First-principles data

Hf2NiS4 (Cm), evaluated at temperature T = 300 K; r²SCAN; phonon thermal conductivity in the a direction inside one 100 nm grain: 2.9 W/m-K; b-axis lattice thermal conductivity of a single 100 nm grain: 6.0 W/m-K; intragrain lattice thermal conductivity along c for a grain size of 100 nm: 4.6 W/m-K
Sc4SbN3 (P63/mmc), at 300 K; r²SCAN (remark: metallic, and in good metals electrons carry most of the heat; the lattice part leaves out scattering by electrons, so may be too high); phonon thermal conductivity in the a direction inside one 100 nm grain: 11 W/m-K; b-axis lattice thermal conductivity of a single 100 nm grain: 11 W/m-K; intragrain lattice thermal conductivity along c for a grain size of 100 nm: 1.9 W/m-K
α-PtNa2O3 (C2/c), evaluated at temperature T = 300 K; r²SCAN; phonon thermal conductivity in the a direction inside one 100 nm grain: 9.1 W/m-K; b-axis lattice thermal conductivity of a single 100 nm grain: 8.9 W/m-K; intragrain lattice thermal conductivity along c for a grain size of 100 nm: 3.0 W/m-K
Ga3Ru (P4_2/mnm), evaluated at temperature T = 600 K; r²SCAN; phonon thermal conductivity in the a direction inside one 100 nm grain: 2.2 W/m-K; b-axis lattice thermal conductivity of a single 100 nm grain: 2.2 W/m-K; intragrain lattice thermal conductivity along c for a grain size of 100 nm: 2.0 W/m-K
GaTeCl (Pnnm), evaluated at temperature T = 600 K; r2SCAN+rVV10; phonon thermal conductivity in the a direction inside one 100 nm grain: 0.92 W/m-K; b-axis lattice thermal conductivity of a single 100 nm grain: 0.30 W/m-K; intragrain lattice thermal conductivity along c for a grain size of 100 nm: 1.3 W/m-K
BaLiP (P6_3/mmc), evaluated at temperature T = 600 K; r2SCAN+rVV10; phonon thermal conductivity in the a direction inside one 100 nm grain: 1.3 W/m-K; b-axis lattice thermal conductivity of a single 100 nm grain: 1.3 W/m-K; intragrain lattice thermal conductivity along c for a grain size of 100 nm: 1.1 W/m-K
BaCo3P4O14 (P2_1/c), evaluated at temperature T = 600 K; r2SCAN+U; phonon thermal conductivity in the a direction inside one 100 nm grain: 1.5 W/m-K; b-axis lattice thermal conductivity of a single 100 nm grain: 1.2 W/m-K; intragrain lattice thermal conductivity along c for a grain size of 100 nm: 1.5 W/m-K
La2OSe2 (P2_1/c), evaluated at temperature T = 600 K; r²SCAN; phonon thermal conductivity in the a direction inside one 100 nm grain: 0.95 W/m-K; b-axis lattice thermal conductivity of a single 100 nm grain: 1.2 W/m-K; intragrain lattice thermal conductivity along c for a grain size of 100 nm: 1.1 W/m-K
triclinic bismuth nickel oxide, evaluated at temperature T = 600 K; r2SCAN+U; phonon thermal conductivity in the a direction inside one 100 nm grain: 1.6 W/m-K; b-axis lattice thermal conductivity of a single 100 nm grain: 1.5 W/m-K; intragrain lattice thermal conductivity along c for a grain size of 100 nm: 1.4 W/m-K
P-phase copper(I) tetrathiomolybdate, evaluated at temperature T = 300 K; r2SCAN+rVV10; phonon thermal conductivity in the a direction inside one 100 nm grain: 6.8 W/m-K; b-axis lattice thermal conductivity of a single 100 nm grain: 6.8 W/m-K; intragrain lattice thermal conductivity along c for a grain size of 100 nm: 0.98 W/m-K
CaY2Si2S8 (Cc), at 300 K; r²SCAN; phonon thermal conductivity in the a direction inside one 100 nm grain: 0.51 W/m-K; b-axis lattice thermal conductivity of a single 100 nm grain: 0.51 W/m-K; intragrain lattice thermal conductivity along c for a grain size of 100 nm: 0.67 W/m-K
CuK2As (Cmcm), evaluated at temperature T = 300 K; r2SCAN+rVV10; phonon thermal conductivity in the a direction inside one 100 nm grain: 1.3 W/m-K; b-axis lattice thermal conductivity of a single 100 nm grain: 1.0 W/m-K; intragrain lattice thermal conductivity along c for a grain size of 100 nm: 1.2 W/m-K
YAu2S4O16 (C2/m), evaluated at temperature T = 300 K; r²SCAN; phonon thermal conductivity in the a direction inside one 100 nm grain: 1.4 W/m-K; b-axis lattice thermal conductivity of a single 100 nm grain: 2.5 W/m-K; intragrain lattice thermal conductivity along c for a grain size of 100 nm: 1.2 W/m-K
InB4O7 (Pmn2_1), evaluated at temperature T = 600 K; r²SCAN; phonon thermal conductivity in the a direction inside one 100 nm grain: 2.6 W/m-K; b-axis lattice thermal conductivity of a single 100 nm grain: 4.3 W/m-K; intragrain lattice thermal conductivity along c for a grain size of 100 nm: 4.2 W/m-K
TiSrSi2O7 (Cmcm), evaluated at temperature T = 300 K; r²SCAN; phonon thermal conductivity in the a direction inside one 100 nm grain: 4.6 W/m-K; b-axis lattice thermal conductivity of a single 100 nm grain: 1.8 W/m-K; intragrain lattice thermal conductivity along c for a grain size of 100 nm: 4.4 W/m-K
K5AuO2I2 (Pbam), at 300 K; r2SCAN+rVV10; phonon thermal conductivity in the a direction inside one 100 nm grain: 0.83 W/m-K; b-axis lattice thermal conductivity of a single 100 nm grain: 0.88 W/m-K; intragrain lattice thermal conductivity along c for a grain size of 100 nm: 0.92 W/m-K